First-principles data

Within HSE06 ΔSCF on r2SCAN+rVV10 geometries, a surface Zn atom (bonded to 3 O, and to Cl of the adsorbate; 1.6 Å below the adsorbate-free surface's top heavy atom; one of 2 alike) beside reacted MoO2Cl2 (split into ClMoO2 (on Ga and O) and Cl (on Zn)) on bare a-InGaZnO4 (adsorption density 0.86 nm⁻²) (remark: its lab check passed, but had no case like this; one small patch, and a learned potential made the glass; other products may be lower) is found to have a core-level Zn 2p3/2 binding-energy shift (relative to the substrate's own line) of 0.21 eV.
A surface Zn atom (bonded to 2 O, and to 2 Cl of the adsorbate; 1.4 Å above the adsorbate-free surface's top heavy atom) beside the adsorbed product of the step HfCl3* → HfCl2* + Cl* (earlier: HfCl4 dissociates at its bond to Cl) on unfunctionalized (10-10) face of ZnO in the wurtzite structure (adsorption density 0.75 nm⁻²) was studied in PBEsol ΔSCF on r2SCAN+rVV10 geometries (remark: its lab check passed, but had no case like this; the product may have lower forms), where its core-level Zn 2p3/2 binding-energy shift (relative to the substrate's own line) equals 1.34 eV.